DFT results

We ran ωB97M-V//ωB97X-D3(BJ) on the complex of NbH4F with AlH2F formed when NbH3F2 and AlH3 exchange ligands in the gas phase (singlet) (remark: not checked against measurements) and found that its enthalpy at 298 K relative to the separated reactants is -136.1 kJ/mol.

We ran PW6B95-D3(BJ)//ωB97X-D3(BJ) on the reactant complex of the gas-phase protolysis Ta(N(CH3)2)5 + HCOOH → Ta(N(CH3)2)4(HCOO) + HN(CH3)2 (singlet) (remark: not checked against measurements) and found that its enthalpy at 298 K relative to the separated reactants is -34.6 kJ/mol.

When the reactant complex of the gas-phase ligand exchange TaH(CH3)3Cl + BH3 → TaH2(CH3)3 + BH2Cl (singlet) is calculated with r²SCAN-D4//ωB97X-D3(BJ) (remark: not checked against measurements), the enthalpy at 298 K relative to the separated reactants is -193.3 kJ/mol.

We ran ωB97M-V//ωB97X-D3(BJ) on the reactant complex of the gas-phase protolysis InF3 + (CH3)2NNH2 → In(CH3N(CH3)NH)F2 + HF (singlet) (remark: not checked against measurements) and found that its enthalpy at 298 K relative to the separated reactants is -158.5 kJ/mol.